First-principles data

Compound; Symmetry; Method; Near-Fermi-level density of states (DOS, window half-width ≈ 0.2 eV) [states/eV per atom]
Ta2NbC3; I4/mmm; PW91; 0.279